Simulation summary

Task: estimate the transition-state theory on RPBE//r2SCAN+rVV10 result for the reaction H* + H* → H2(g) (recombinative desorption) with one atom from each of two neighbouring top atoms that aren't dimerised (SiH-H and GeH-H) on H-covered Si(001)-2×1 (2.36 nm² cell) (remark: r2SCAN+rVV10 missed its lab check on barriers; a lower path may exist).
Answer: log10 of the rate constant of crossing the barrier in s⁻¹ (400 °C) -2.9, log10 of the rate constant of crossing the barrier in s⁻¹ (600 °C) 0.9, log10 of the rate constant of crossing the barrier in s⁻¹ (800 °C) 3.3 and log10 of the rate constant of crossing the barrier in s⁻¹ (1000 °C) 4.9

Task: estimate the transition-state theory on RPBE//r2SCAN+rVV10 result for the reaction O-GaMe2* + H2O → O-GaMe(OH)* + CH4 (co-reactant's ligand exchange; following O-H* + GaMe3 → O-GaMe2* + CH4; the grafted Ga is bonded to one O and one OH of the surface) on α-cristobalite SiO2(101) with 4.9 single silanols per nm² (1.63 nm² cell) (remark: r2SCAN+rVV10 missed its lab check on barriers).
Answer: log10 of the rate constant of crossing the barrier in s⁻¹ (from the adsorbed state, 300 °C) 1.4 and log10 of the rate constant of crossing the barrier in s⁻¹ (from the adsorbed state, 400 °C) 2.9

Task: estimate the transition-state theory on RPBE//r2SCAN+rVV10 result for the reaction SiH2* → Si* + H2(g) (elimination from an adsorbed fragment; the group's H leaves with one of its own H atoms) bridging neighbouring atoms of two dimers in one row (Ge and Ge) on otherwise clean silicon (001)-(2×1) surface whose top atomic layer is germanium (slab model with a 2.36 nm² lateral cell) (remark: not checked against measurements; the reference surface relaxed to a lower form).
Answer: log10 of the rate constant of crossing the barrier in s⁻¹ (400 °C) 0.5, log10 of the rate constant of crossing the barrier in s⁻¹ (600 °C) 3.5, log10 of the rate constant of crossing the barrier in s⁻¹ (800 °C) 5.5 and log10 of the rate constant of crossing the barrier in s⁻¹ (1000 °C) 6.8